1. Tl2Sr3Cl8 in #12: r2SCAN+rVV10 mean Bader basin volume (Tl) 33.6 Å³, mean Bader basin volume (Sr) 18.9 Å³, mean Bader basin volume (Cl) 36.9 Å³
2. Sc3Rh4Ga2 in #164: r²SCAN mean Bader basin volume (Sc) 10.3 Å³, mean Bader basin volume (Rh) 20.2 Å³, mean Bader basin volume (Ga) 14.4 Å³
3. C13H10N4O in #2: r2SCAN+rVV10 mean Bader basin volume (C) 9.3 Å³, mean Bader basin volume (H) 6.2 Å³, mean Bader basin volume (O) 16.7 Å³, mean Bader basin volume (N) 14.6 Å³
4. BaAu4As3 in P4/mmm: r²SCAN mean Bader basin volume (Ba) 25.0 Å³, mean Bader basin volume (Au) 23.0 Å³, mean Bader basin volume (As) 20.1 Å³